PBEsol gives ScGa5N6 in P3m1 a birefringence (ne − no) of 0.000.

PET-MAD-S 1.6 (machine-learned potential) gives Ge4SnSSe4 in R3m (remark: without LO-TO splitting) a highest optical phonon frequency at Γ of 261 cm⁻¹.

MACE-MPA-0 (machine-learned potential) predicts that Pb4CdTe5 in I4/mmm has a polycrystalline shear modulus in the Voigt-Reuss-Hill approximation of 19.14 GPa, a VRH Young's modulus of 49.15 GPa, an elastic stiffness coefficient c11 of 60.74 GPa, an elastic stiffness coefficient c12 of 34.26 GPa, an elastic stiffness coefficient c13 of 16.74 GPa and an elastic stiffness coefficient c33 of 84.99 GPa.

r²SCAN+SOC predicts that CuNb2Sb3 in P-4m2 (+1.5% [001] uniaxial strain) has an atomic volume of 20.0 Å3/atom.

PBEsol gives Ca2Pt5AuAl4 in Cmmm (+1.5% uniaxial strain along [001], other dimensions held) a nearest-neighbor distance averaged over all atoms of 2.657 Å, a distance from gold to the closest atom in its first coordination shell of 2.619 Å and a maximum distance from Au to its first-shell neighbors of 2.791 Å.

Experimentally, unstrained GaAs (sphalerite, F-43m) has a band gap of 1.43 eV (at Γ). HSE06 gives gallium arsenide (+1.2% [111] uniaxial strain) a calculated smallest direct gap of 1.278 eV, a strain energy of 1.362 meV atom⁻¹ and a tension-positive uniaxial stress of 1.682 GPa.

PET-OMAD-S (machine-learned potential) gives HfNb4 in R-3m (constrained to the TiNb4 lattice) (remark: without LO-TO splitting) a highest optical phonon frequency at Γ of 182 cm⁻¹.

PET-MAD-S 1.6 (machine-learned potential) gives ScPt2Zn3 in P6/mmm (remark: without LO-TO splitting) a highest optical phonon frequency at Γ of 297 cm⁻¹.

PBEsol gives AgPb2Br5 in C2/c (at 0.5 GPa) a calculated smallest direct gap of 1.747 eV.

HSE06 gives InBi in P4/nmm (remark: doubtful: it includes the strain energy of another functional's geometry) a formation energy of -0.03 eV atom⁻¹.

r²SCAN+D3(BJ) gives Ga2AlTe3 in C2/m (+1.2% [010] uniaxial strain) a calculated electronic band gap of 1.46 eV.

optB88-vdW gives TiNbVW in F-43m (biaxial ε∥ = -1.5%, (001) plane) an average DOS within approximately ±0.2 eV of the Fermi level of 1.659 states/eV per atom, an avg. Fermi velocity vF of 3.822 10⁵ m/s, a strain energy of 5.599 meV atom⁻¹ and a mean biaxial stress (tension positive) of -4.063 GPa.

r2SCAN gives InGaAlAs3 in P3m1 a me* of 0.06 m0.

HSE06 gives SrAuSb in P-6m2 a calculated electronic band gap of 0.00 eV.

r²SCAN+D3(BJ) predicts that ZrSe2S6 in C2/m has a volumetric mass density of 3.682 g/cm³, a nearest-neighbor distance averaged over all atoms of 2.477 Å, a cell length a of 11.94 Å, a b-axis lattice constant of 3.589 Å, a lattice parameter c of 10.28 Å and a lattice angle β of the conventional cell of 115.3 °.

HSE06 gives Hf3TiRh4Bi4 in P-43m an atomic volume of 21.0 Å3/atom.